compound  case  theory  remark  result
Ge (Fd-3m) doped with 0.781 at.% substitutional Be (3.4×10²⁰ cm⁻³)  periodically repeated neutral dopants, lattice constants fixed at the undoped r2SCAN values, no SOC, L-point conduction band edge  LAK on r2SCAN geometries  not checked against measurements  M_rms·V_cell for dopant scattering of holes (q = 0.48 Å⁻¹, states 0.28 eV from Ev) 73 eV Å³
P4̅m2 InAlP₂ with C at 1.4×10²¹ cm⁻³ on 6.25% of P sites  neutral dopants arranged periodically in an ordered alloy, fixed undoped r2SCAN cell, without spin-orbit interaction  TASK on r2SCAN geometries  not checked against measurements  M_rms·V_cell for dopant scattering of holes (q = 0.78 Å⁻¹, states 0.21 eV from Ev) 3 eV Å³